Simulation summary

formula  symmetry  theory  remark  alloy formation enthalpy from the F$\bar{4}$3m parent compounds Li$_2$BeSn and Li$_2$BeGe [meV atom⁻¹]
ordered Li$_2$BeSn$_{0.5}$Ge$_{0.5}$  No. 115  PBEsol+D3(BJ)  doubtful: it includes the strain energy of another functional's geometry  10.81